rev-vdW-DF2 gives Pd3Sn [Pmmn] a DOS within ~0.2 eV of EF of 0.376 states/eV per atom. DFT (LDA) gives Nb4N5 [I4/m] (+1.5% axial strain along [100] at fixed cross-section) a DOS within ~0.2 eV of EF of 0.233 states/eV per atom. PBEsol+SOC gives δ-AuSn (ε_biax = +2.4% in the (0001) plane) a DOS within ~0.2 eV of EF of 0.350 states/eV per atom and an average Fermi velocity of 10.85 10⁵ m/s. hybrid DFT (HSE06) predicts that SrAuSn3 [I4mm] has a DOS within ~0.2 eV of EF of 0.243 states/eV per atom. hybrid DFT (HSE06) gives BaGeSb [P-6m2] (remark: doubtful) a DOS within ~0.2 eV of EF of 0.350 states/eV per atom and an average Fermi velocity of 8.095 10⁵ m/s. DFT (r2SCAN) predicts that CdIr2Sn2 [P-3m1] (+3% biaxial strain in the (0001) plane) has a DOS within ~0.2 eV of EF of 0.478 states/eV per atom and a mean in-plane normal stress in the tension-positive convention of 5.134 GPa. DFT-PBEsol gives Y2NO [R-3m] a DOS within ~0.2 eV of EF of 0.243 states/eV per atom, an average Fermi velocity of 8.104 10⁵ m/s, a Voigt–Reuss–Hill shear modulus of 113.2 GPa, a Young's modulus (Voigt–Reuss–Hill average) of 276.9 GPa, a single-crystal elastic constant C11 of 320.1 GPa and a single-crystal elastic constant C12 of 86.78 GPa. DFT-PBEsol gives PtNiCuAl3 [P3m1] (uniaxially strained by +2.4% along [1-100]) a DOS within ~0.2 eV of EF of 0.253 states/eV per atom, an intraband plasma frequency ωp (isotropic average) of 6.112 eV, a direction-averaged ρλ of 11.75 10⁻¹⁶ Ω m² and a uniaxial stress (+ tensile, − compressive) of 2.835 GPa. hybrid DFT (HSE06) gives Ba3La [Fm-3m] a DOS within ~0.2 eV of EF of 0.929 states/eV per atom, an average Fermi velocity of 3.855 10⁵ m/s, a Voigt–Reuss–Hill shear modulus of 9.12 GPa, a Young's modulus (Voigt–Reuss–Hill average) of 21.72 GPa, a single-crystal elastic constant C11 of 18.79 GPa and a single-crystal elastic constant C12 of 8.19 GPa. DFT-PBEsol predicts that LaAgAs [P63/mmc] has a DOS within ~0.2 eV of EF of 0.884 states/eV per atom, a Voigt–Reuss–Hill shear modulus of 41.60 GPa, a Young's modulus (Voigt–Reuss–Hill average) of 107.0 GPa, a single-crystal elastic constant C11 of 164.9 GPa, a single-crystal elastic constant C12 of 65.49 GPa and a single-crystal elastic constant C13 of 60.83 GPa. HSE12s gives Sr2Al3Ge [R-3m] (at the lattice parameters of Sr2Al3Sn) a DOS within ~0.2 eV of EF of 0.374 states/eV per atom. TPSS predicts that AgCu4Sn [F-43m] has a DOS within ~0.2 eV of EF of 0.390 states/eV per atom.